Calculated properties

Crystal; Case; Theory; Remark; Shift of the electron barrier (positive if the effective work function rises) [eV]
F-for-O substitution in a monoclinic HfO2(010) stack with TiN(001) electrodes on both sides and 7.5 extra O per nm²; 1.6 Å from the outermost atomic plane of the electrode at interface 1, coordinated by 1 Hf and 1 Ti, 9.4×10¹³ cm⁻²; GGA-PBEsol; "one site in one model; only its sign was checked against measurements"; -0.07